Calculated properties

r2SCAN meta-GGA predicts that YAuZn₁₁ (space group C2/m) has an imaginary part of the interband dielectric function at 3 eV of 18 and an imaginary part of the interband dielectric function at 5 eV of 4.9. r2SCAN+rVV10 gives CsLaTeBr₂ (space group Cmcm) a magnitude of e²qQ/h at the Br site of 42.4 MHz and a highest Br NQR frequency of 21.3 MHz.